When AgInSe2 (R-3m, #166) is calculated with r2SCAN, the density of states within about 0.2 eV of the Fermi level is 0.217 states/eV per atom, the mean Fermi velocity is 3.478 10⁵ m/s, the elastic constant C11 is 110.6 GPa, the elastic constant C12 is 48.88 GPa, the elastic constant C13 is 47.61 GPa and the elastic constant C33 is 89.94 GPa.

We ran AM05 on Sc4PSe3 (I4/mmm, #139) and found that its density of states within about 0.2 eV of the Fermi level is 0.419 states/eV per atom.

When NbS (P-6m2, #187) ((0001) in-plane biaxial strain of +2.25%, no out-of-plane cell relaxation) is calculated with HSE06, the density of states within about 0.2 eV of the Fermi level is 0.553 states/eV per atom, the mean Fermi velocity is 6.389 10⁵ m/s, the energy relative to the unstrained cell is 20.24 meV/atom and the mean in-plane stress, positive in tension is 8.913 GPa.

When Ag3Cd (Pm-3m) is calculated with PBEsol, the density of states within about 0.2 eV of the Fermi level is 0.266 states/eV per atom and the mean Fermi velocity is 12.79 10⁵ m/s.

When Ba5AuZn4 (P4/mmm, #123) is calculated with AM05, the density of states within about 0.2 eV of the Fermi level is 0.803 states/eV per atom.

When MgCuSn2 (Cmcm, #63) is calculated with PBEsol, the density of states within about 0.2 eV of the Fermi level is 0.393 states/eV per atom.

When TiIrCu4 (F-43m, #216) (ε_biax = -1.2% in the (001) plane) is calculated with r²SCAN+rVV10+SOC, the density of states within about 0.2 eV of the Fermi level is 0.759 states/eV per atom, the energy relative to the unstrained cell is 4.053 meV/atom and the mean in-plane stress, positive in tension is -4.480 GPa.

When Eu (P63/mmc) is calculated with HSE06, the density of states within about 0.2 eV of the Fermi level is 1.081 states/eV per atom, the spin polarisation near the Fermi level is 36.96 %, the shear modulus (Hill average) is 5.69 GPa, the Young's modulus (Hill average) is 14.60 GPa, the elastic constant C11 is 20.89 GPa and the elastic constant C12 is 12.75 GPa. As measured, Eu (bcc, Im-3m) has a shear modulus of 7.9 GPa (300 K) and a Young's modulus of 18.2 GPa (298 K).

When Hf7Ru (I4/mmm) is calculated with r2SCAN, the density of states within about 0.2 eV of the Fermi level is 1.286 states/eV per atom.

We ran r2SCAN on ScTiCu4Ga2 (P4/mmm, #123) and found that its density of states within about 0.2 eV of the Fermi level is 0.464 states/eV per atom, its spin polarisation near the Fermi level is 27.63 % and its largest spin moment on one atom is 0.699 μB.

We ran MS1 on Hf2VS2Se4 (P3m1, #156) and found that its density of states within about 0.2 eV of the Fermi level is 0.224 states/eV per atom, its spin polarisation near the Fermi level is 69.43 % and its largest spin moment on one atom is 1.467 μB.

When Nb6CoRh (Pm-3, #200) is calculated with mTASK, the density of states within about 0.2 eV of the Fermi level is 0.626 states/eV per atom.

We ran mBEEF on ZnRhSi2 (P4/nmm, #129) (+1.5% [010] uniaxial strain) and found that its density of states within about 0.2 eV of the Fermi level is 0.283 states/eV per atom.

We ran r2SCAN on Lu6PdIn2 (P-62m) (on the lattice of Y6PdIn2) and found that its density of states within about 0.2 eV of the Fermi level is 1.064 states/eV per atom.

We ran AM05 on C40 TaSi2 (P6422) and found that its density of states within about 0.2 eV of the Fermi level is 0.368 states/eV per atom.

We ran LDA on Mn2InGe (P4/mmm, #123) and found that its density of states within about 0.2 eV of the Fermi level is 0.627 states/eV per atom, its mean Fermi velocity is 2.989 10⁵ m/s, its spin polarisation near the Fermi level is -18.45 % and its largest spin moment on one atom is 1.806 μB.

We ran r2SCAN on LaCo2Ga (P63/mmc) (remark: doubtful) and found that its density of states within about 0.2 eV of the Fermi level is 0.692 states/eV per atom.

When HgAt (Fm-3m, #225) is calculated with PBEsol+SOC, the density of states within about 0.2 eV of the Fermi level is 0.612 states/eV per atom and the mean Fermi velocity is 6.804 10⁵ m/s.

We ran r2SCAN on Sr3In2Ge4 (C2/m, #12) (lattice parameters set to Ba3In2Ge4 values) and found that its density of states within about 0.2 eV of the Fermi level is 0.089 states/eV per atom.

We ran r²SCAN+SOC on Ni2CuSn (Ama2, #40) (under an applied pressure of 4 GPa) and found that its density of states within about 0.2 eV of the Fermi level is 0.549 states/eV per atom.

We ran PBEsol on BaPtZnGa2 (I-4m2, #119) and found that its density of states within about 0.2 eV of the Fermi level is 0.641 states/eV per atom.

When Nb3Al (P4/mmm, #123) (sheared by +1.5% between the [110] and [001] axes) is calculated with r²SCAN-L, the density of states within about 0.2 eV of the Fermi level is 0.674 states/eV per atom.

When LiMgPtPb (F-43m, #216) is calculated with PBEsol, the density of states within about 0.2 eV of the Fermi level is 0.265 states/eV per atom, the mean Fermi velocity is 9.633 10⁵ m/s, the shear modulus (Hill average) is 30.86 GPa, the Young's modulus (Hill average) is 82.20 GPa, the elastic constant C11 is 99.62 GPa and the elastic constant C12 is 72.28 GPa.

When Ag2Se (P-3m1) is calculated with LDA (VWN), the density of states within about 0.2 eV of the Fermi level is 0.295 states/eV per atom.

When TiSn (I4/mmm, #139) is calculated with WC, the density of states within about 0.2 eV of the Fermi level is 0.958 states/eV per atom and the mean Fermi velocity is 3.234 10⁵ m/s.

We ran PBEsol on FeCoPt5 (R3m, #160) (under uniaxial strain of +1.5% in the [0001] direction, other dimensions fixed) and found that its density of states within about 0.2 eV of the Fermi level is 1.001 states/eV per atom, its spin polarisation near the Fermi level is -23.73 %, its largest spin moment on one atom is 2.944 μB, its energy relative to the unstrained cell is 3.587 meV/atom and its uniaxial stress, positive in tension is 5.590 GPa.

We ran MS2 on TaMo2Si2C5 (P3m1, #156) and found that its density of states within about 0.2 eV of the Fermi level is 0.548 states/eV per atom.

When PbSiGe6 (I-4, #82) ((110) in-plane biaxial strain of -2.25%, no out-of-plane cell relaxation) is calculated with WC, the density of states within about 0.2 eV of the Fermi level is 0.019 states/eV per atom.

We ran r²SCAN+rVV10 on Co8Ru (I4/mmm, #139) and found that its density of states within about 0.2 eV of the Fermi level is 0.681 states/eV per atom, its spin polarisation near the Fermi level is -52.00 % and its largest spin moment on one atom is 1.993 μB.

We ran PBEsol on In4AuSb5 (R-3m, #166) (lattice parameters set to In4GaSb5 values) (remark: doubtful) and found that its density of states within about 0.2 eV of the Fermi level is 0.526 states/eV per atom.

When Ta7Ge (Pm-3, #200) (lattice parameters set to V7Ge values) is calculated with PBEsol, the density of states within about 0.2 eV of the Fermi level is 0.737 states/eV per atom, the shear modulus (Hill average) is 182.7 GPa, the Young's modulus (Hill average) is 494.1 GPa, the elastic constant C11 is 881.4 GPa, the elastic constant C12 is 394.9 GPa and the elastic constant C44 is 150.7 GPa.

When Hf6NiBi2 (P-62m, #189) is calculated with TM, the density of states within about 0.2 eV of the Fermi level is 0.601 states/eV per atom.